First-principles data

We ran PBEsol on rescaled r2SCAN geometries on cleavage through a sheet of Ga on Al sites in the (111) plane of Al in Fm-3m (3.63 Ga per nm² or 1 per 4 primitive cells of the plane, neutral cell, cut between atomic planes 2.30 Å apart) (remark: not checked against measurements) and found that its energy per unit cross-sectional area to cleave into two relaxed surfaces is 1.838 J m⁻².